DFT results

Crystal  Symmetry  Case  Theory  Remark  Result  experiment
GaAl2Sb3  Cc, No. 9  -  GGA-PBEsol  -  calculated largest E_g near the Fermi energy 0.898 eV; calculated gap between the highest occupied and lowest unoccupied levels 0.898 eV  -
chromium dinitride (CrN2)  P6_3/mmc, No. 194  -  PBEsol+U  -  calculated largest E_g near the Fermi energy 0.516 eV; calculated gap between the highest occupied and lowest unoccupied levels 0.516 eV  -
tellurium(IV) bromide (TeBr4)  C2/c, No. 15  neutral vacancy on the bromine sublattice (1-fold site), 30-atom host supercell  HSE06+D3(BJ)  doubtful  calculated largest E_g near the Fermi energy 1.420 eV  -
Mg2Zn4SSe5  P3m1, No. 156  aluminum substituting for zinc (site 4 of 4), 6.25% Al substitution  HSE  -  calculated largest E_g near the Fermi energy 2.474 eV; calculated gap between the highest occupied and lowest unoccupied levels 0.000 eV  -
MgNiF5  C2/c, No. 15  -  HSE  not the ground state; doubtful  calculated largest E_g near the Fermi energy 2.634 eV  -
Ga5AlNP5  Pm, No. 6  -  HSE  -  calculated largest E_g near the Fermi energy 1.051 eV; calculated gap between the highest occupied and lowest unoccupied levels 1.051 eV  -
Cu6MnWSe8  P-4m2, No. 115  bismuth substituting for selenium (next to 3 Cu and 1 Mn), substitution level 1/16  HSE  doubtful  calculated largest E_g near the Fermi energy 0.256 eV; calculated gap between the highest occupied and lowest unoccupied levels 0.256 eV; M_tot per cell 5 μ_B; largest local spin magnetic moment μ_spin 3.984 μ_B  -
magnesium boronitride (Mg3BN3)  P6_3/mmc, No. 194  zinc substituting for magnesium (4-fold site), 4.17% Zn substitution  HSE  -  calculated largest E_g near the Fermi energy 2.541 eV; calculated gap between the highest occupied and lowest unoccupied levels 2.541 eV  -
CdHgS2  Pna2_1, No. 33  zinc substituting for mercury, substitution level 1/8  HSE  -  calculated largest E_g near the Fermi energy 1.454 eV; calculated gap between the highest occupied and lowest unoccupied levels 1.454 eV  -
dolomite-type SrMgC2O6  -  silicon substituting for carbon, substitution level 1/8  evGW0@PBEsol  -  calculated largest E_g near the Fermi energy 7.701 eV; calculated gap between the highest occupied and lowest unoccupied levels 7.701 eV  -
SnGeSi2O8  P2  V substituting for Sn, 1 in 4  HSE  -  calculated largest E_g near the Fermi energy 3.103 eV; calculated gap between the highest occupied and lowest unoccupied levels 3.103 eV; M_tot per cell 1 μ_B; largest local spin magnetic moment μ_spin 0.861 μ_B  -
In3GaAl4N8  Pm, No. 6  neutral vacancy on the nitrogen sublattice (site 1 of 8), 32-atom host supercell  r²SCAN  -  calculated largest E_g near the Fermi energy 2.428 eV; calculated gap between the highest occupied and lowest unoccupied levels 0.000 eV  -
ZrSSe  Pm, No. 6  -  BEEF-vdW  -  calculated largest E_g near the Fermi energy 0.459 eV; calculated gap between the highest occupied and lowest unoccupied levels 0.459 eV  ZrSSe (P-3m1): band gap = 1.46 eV (single crystal, n-type, approximate)
cadmium monoxide (CdO)  P6_3mc, No. 186  -  HSE  -  calculated largest E_g near the Fermi energy 1.056 eV; calculated gap between the highest occupied and lowest unoccupied levels 1.056 eV  CdO (Fm-3m): optical gap = 2.3 eV
orthorhombic lanthanum orthotantalate  -  bismuth substituting for tantalum, substitution level 1/4  vdW-DF-C09  -  calculated largest E_g near the Fermi energy 2.321 eV; calculated gap between the highest occupied and lowest unoccupied levels 2.321 eV  -
Ca2ScBiO6  P2_1/c, No. 14  antimony substituting for bismuth, substitution level 1/4  HSE  -  calculated largest E_g near the Fermi energy 3.808 eV; calculated gap between the highest occupied and lowest unoccupied levels 3.808 eV  -